First-principles data

According to vdW-DF-cx, CoIn2 [Fddd] (at a pressure of 7.5 GPa) has a density of states N(E) averaged over approximately E_F ± 0.4 eV of 0.879 states/eV per atom.
According to r²SCAN, TiVWCo9 [R3m] ((11-20) in-plane biaxial strain of -1.2%) has a density of states N(E) averaged over approximately E_F ± 0.4 eV of 0.882 states/eV per atom and an average in-plane stress (σ_xx + σ_yy)/2 (tensile > 0) of -6.660 GPa.
At the GGA-PBEsol level, FeNi2B [Pnma] (+0.5% biaxial strain in the (001) plane) shows a density of states N(E) averaged over approximately E_F ± 0.4 eV of 0.794 states/eV per atom, a spin polarisation of the electronic states near the Fermi level of -48.79 %, a highest spin magnetic moment among all atomic sites of 2.290 Bohr magnetons, a ΔE vs. the undeformed cell of 0.502 meV/atom and an average in-plane stress (σ_xx + σ_yy)/2 (tensile > 0) of 1.824 GPa.
According to rev-vdW-DF2, MoReS2Te2 [Imm2] (+1.6% biaxial strain in the (001) plane, other dimensions held) has a density of states N(E) averaged over approximately E_F ± 0.4 eV of 0.449 states/eV per atom.
At the r²SCAN level, IrFeBi2O8 [Cmmm] shows a density of states N(E) averaged over approximately E_F ± 0.4 eV of 0.325 states/eV per atom, a spin polarisation of the electronic states near the Fermi level of -49.83 % and a highest spin magnetic moment among all atomic sites of 3.969 Bohr magnetons.
According to DFT-LDA, Cu3AsS4 [Amm2] has a density of states N(E) averaged over approximately E_F ± 0.4 eV of 0.510 states/eV per atom.
At the DFT-LDA level, CaPd4O8 [R-3m] (in the unit cell of CaNi4O8) shows a density of states N(E) averaged over approximately E_F ± 0.4 eV of 0.835 states/eV per atom.
At the vdW-DF-cx level, MgAgCd2Te4 [Ama2] shows a density of states N(E) averaged over approximately E_F ± 0.4 eV of 0.472 states/eV per atom.
At the GGA-PBEsol level, Mn5HgS4Se2 [P3m1] (in the unit cell of Cd5HgS4Se2) shows a density of states N(E) averaged over approximately E_F ± 0.4 eV of 0.168 states/eV per atom, a spin polarisation of the electronic states near the Fermi level of -35.53 % and a highest spin magnetic moment among all atomic sites of 4.423 Bohr magnetons.
According to HSE, MgZrPd2 [I-4m2] has a density of states N(E) averaged over approximately E_F ± 0.4 eV of 0.502 states/eV per atom.
According to r²SCAN, Fe5Pt6Pd [Cmmm] has a density of states N(E) averaged over approximately E_F ± 0.4 eV of 0.635 states/eV per atom, a spin polarisation of the electronic states near the Fermi level of -52.02 % and a highest spin magnetic moment among all atomic sites of 3.437 Bohr magnetons.
At the GGA-PBEsol level, Os2BC [P-6m2] (remark: doubtful: the average over energy may be far from the value at the Fermi level itself, and can even change the other way) shows a density of states N(E) averaged over approximately E_F ± 0.4 eV of 0.361 states/eV per atom.